With r2SCAN+U, we obtain for Ba2NiF6 in I4/mmm a formation energy per atom of -3.58 eV/atom. Calculations on RbCu2S2 in I4/m with DFT-r2SCAN yield an atomic volume of 21.7 Å3/atom. Calculations on Na4Cu6O5 in P-62c with DFT-r2SCAN yield a formation energy per atom of -0.93 eV/atom. With r2SCAN+rVV10, we obtain for Cs3TlV2O6F2 in P-3m1 a calculated E_gap of 3.64 eV.